DFT results

* hexagonal VN (space group P6₃/mmc, No. 194), substitutional Mn on the vanadium site (Mn_V), substitution level 1/18: DFT-PBEsol (remark: doubtful) average DOS within approximately ±0.4 eV of the Fermi level 0.503 states/eV per atom